compound; case; theory; remark; result
(101) surface of α-cristobalite SiO2 with a single-silanol density of 4.9 nm⁻²; etch step (*O)3Si(OCH3) + HF(g) + H2O(g) → (*O)2SiF(OCH3) + *OH + H2O(g) (HF breaking the Si-O back bond, with H2O as the proton's relay), A_cell = 1.63 nm²; HSE06-D3(BJ)//r2SCAN+rVV10 with a CCSD(T) cluster correction; "r2SCAN+rVV10 missed its lab check on barriers; a better way to the gas may need less"; overall activation barrier including desorption (largest uphill energy difference from any state to a later one) 1.66 eV
outward migration of carbon at Rh(111); 1.8 C atoms/nm², from the most stable subsurface site within 2.15 Å of the surface to the most stable surface site; rev-vdW-DF2; -; "ZPE-uncorrected overall barrier 0.86 eV; ΔE_ZPE (transition state minus initial state) -0.01 eV; frequency factor at 300 °C 6.9e+12 s⁻¹"
Si(001) surface with a 2×1 surface unit cell and Cl termination; "reaction Ge2H6(g) + Cl* → GeH3* + GeH3Cl(g) (exchange with a surface group; the two bonds swap partners) at a surface Si atom, in-plane supercell area 2.36 nm²"; ωB97M-V//r2SCAN+rVV10; "not checked against measurements; includes a rearrangement after desorption"; overall barrier height, largest energy difference between any state and a later, higher one, counting desorption 2.40 eV
diffusion of subsurface C toward the stepped Mo(321) surface; 1.8 C atoms/nm², from the lowest-energy site at a depth of 2.15–4.3 Å to the lowest-energy site within 2.15 Å below the surface; RPBE on rescaled rev-vdW-DF2 geometries; -; ZPE-uncorrected overall barrier 1.44 eV
F-covered monoclinic HfO2(-111), 18.3 F atoms/nm²; "ligand transfer F* + AlCl(CH3)2 → CH3* + AlFCl(CH3), which hands CH3 to a top Hf atom (originally bonded to 5 F and 3 O; already with 1 CH3 in place of as many F), 1.31 nm² slab cell"; HSE06-D3(BJ)//r2SCAN+rVV10; "r2SCAN+rVV10 missed its lab check on barriers; a higher saddle may lie on the way; a lower path may exist; a surface atom is also pulled from its site; the barrier may be largely the molecule's release from another site; the product has a lower form; the starting surface has a lower form; the surface is metastable, as it has a lower form"; maximum energy climb along the path through desorption, from any state to a later one 2.64 eV
Ru(0001) with its terrace covered by 4.0 F per nm²; etch step *RuF4 + *F → RuF5(g) (the Ru is an adatom, and takes F from the terrace), 1.01 nm² slab cell; rev-vdW-DF2//r2SCAN+rVV10; "not checked against measurements; the open-shell product is less sure"; maximum energy climb along the path through desorption, from any state to a later one 4.52 eV
H in-diffusion at Si-terminated C54 TiSi2(111); axes a < b < c, 1.5 H atoms/nm², from its most stable site on the surface to that up to 2.15 Å deep; r2SCAN+rVV10 on rescaled rev-vdW-DF2 geometries; "not checked against measurements; the clean surface is partly reconstructed"; ZPE-uncorrected overall barrier 0.81 eV
inward diffusion of C at the W(110) surface; 1.8 C atoms/nm², from its most stable site on the surface to that up to 2.15 Å deep; r2SCAN+rVV10 on rescaled rev-vdW-DF2 geometries; -; ZPE-uncorrected overall barrier 2.48 eV